Computed values

[r2SCAN with spin–orbit coupling] triclinic InSe3 [P1]: valence spin splitting = 24 meV, conduction spin splitting = 28 meV, conduction spin splitting coefficient α = 0.23 eV Å
[r2SCAN with spin–orbit coupling] KFe4HC13O13 [Cc]: valence spin splitting = 3 meV, conduction spin splitting = 0.00 meV
[r2SCAN with spin–orbit coupling] tetragonal GaNi2Zr2Sb [I-42d]: valence spin splitting = 6 meV, conduction spin splitting = 0.00 meV, conduction spin splitting coefficient α = 0.09 eV Å
[r2SCAN with spin–orbit coupling] triclinic C18H16CdN14O2 [P-1]: valence spin splitting = 0.00 meV, valence spin splitting coefficient α = 0.00 eV Å, conduction spin splitting = 0.00 meV, conduction spin splitting coefficient α = 0.00 eV Å
[r2SCAN with spin–orbit coupling] orthorhombic PtCa2O4 [Imma]: valence spin splitting = 0.00 meV, valence spin splitting coefficient α = 0.00 eV Å, conduction spin splitting = 0.00 meV, conduction spin splitting coefficient α = 0.00 eV Å
[r2SCAN with spin–orbit coupling] cubic Ga3Li4Si3O12Cl [P-43n]: valence spin splitting = 0.00 meV, conduction spin splitting = 0.00 meV
[r2SCAN with spin–orbit coupling] rhombohedral LuTlTe2 [R-3m]: valence spin splitting = 0.00 meV, valence spin splitting coefficient α = 0.00 eV Å, conduction spin splitting = 0.00 meV, conduction spin splitting coefficient α = 0.00 eV Å
[r2SCAN with spin–orbit coupling] triclinic C13H10N4O [P-1]: valence spin splitting = 0.00 meV, valence spin splitting coefficient α = 0.00 eV Å, conduction spin splitting = 0.00 meV, conduction spin splitting coefficient α = 0.00 eV Å